Computed values

- NbLi2O3 in C2/m, substitutional magnesium on the lithium site (site 3 of 3), 1 in 12: PET-OMat-S (machine-learned potential) substitution energy -0.1 eV
- AlAg5, (10-10)-oriented slab, about 9 Å thick ({11-20} on the underlying hexagonal axes), with Cu for the outermost Ag: vdW-DF-C09 (remark: doubtful) density of states within about 0.2 eV of the Fermi level 0.366 states/eV per atom
- orthorhombic LaInO3 in Pnma, P substituting for O (4-fold site), 1 in 24: hybrid DFT (HSE06) computed widest gap near the Fermi level 1.687 eV, computed gap between filled and empty levels 1.687 eV, net spin moment of the cell 1 μB, largest spin moment on one atom 0.478 μB
- fluorite-type Sn2Pt: DFT-PBEsol computed band gap 0.0 eV
- Pb6S2SeTe3 in C2: RS-DDH computed widest gap near the Fermi level 0.777 eV, computed gap between filled and empty levels 0.777 eV
- Sn3Si4C3 in P1, neutral carbon vacancy (site 3 of 3), 30-atom cell: r²SCAN+SOC density of states within about 0.4 eV of the Fermi level 0.182 states/eV per atom
- AuMnO3 in P2_1/m, (100) surface, 4.4 Å film: HISS (remark: not the ground state) magnetic moment 0.8 μB per atom
- NbCo3Al2 in P4/mmm, Ga substituting for Al, 1 in 8: PET-OMAD-S (machine-learned potential) substitution energy 0.5 eV